Simulation summary

At the r2SCAN level, NiCoSc2 in P4/mmm shows a stiffness matrix element C11 of 194 GPa, a stiffness matrix element C12 of 73.7 GPa, a stiffness matrix element C13 of 63.6 GPa, a stiffness matrix element C33 of 191 GPa, a stiffness matrix element C44 of 56.5 GPa and a stiffness matrix element C66 of 60.4 GPa. According to r2SCAN+U, FeCoNa2F8 in Cmmm has a shortest Co–F distance of 1.81 angstrom, a shortest Fe–F distance of 1.87 angstrom and a shortest Na–F distance of 2.20 angstrom. According to r2SCAN, Ti3TeO8 in P1 has a mean atomic volume of 18 Å3/atom. At the r2SCAN level, MgIn2Sn6 in C2/m shows a spectral reflectance R(λ) at 450 nm of 59 %, a spectral reflectance R(λ) at 550 nm of 49 %, a spectral reflectance R(λ) at 633 nm of 46 % and a spectral reflectance R(λ) at 650 nm of 46 %. According to r2SCAN+U, γ-MnO2H has an electron effective mass for density of states calculations of 4.7 m_e, a 300 K effective density of conduction-band states N_C of 2.6e+20 per cm³, an energy offset of the next same-spin conduction band of 0.00 eV, a m_h* of 4.7 m_e, a m_h* (DOS) of 4.8 m_e and an effective valence band density of states (300 K) of 2.7e+20 per cm³. According to r2SCAN, IrK4H6 in Im-3m has a number of 3p electrons per potassium atom in filled states of 6.0, an occupied K 3p band centre relative to E_F of -16.15 eV, a number of 5d electrons per iridium atom in filled states of 8.2, an occupied Ir 5d band centre relative to E_F of -3.63 eV, a number of 1s electrons per hydrogen atom in filled states of 1.3 and an occupied H 1s band centre relative to E_F of -4.87 eV. At the r2SCAN level, Zn4Cu15Si in P4/mmm shows a principal EFG component V_zz at the Si site of -0.07 ×10²¹ V/m² and an EFG asymmetry (Si) of 0.00. At the r2SCAN+rVV10 level, Rb6HgS4 in P63mc shows a basal-plane hole effective mass of 18 m_e and a m*_h,∥c of 3.0 m_e.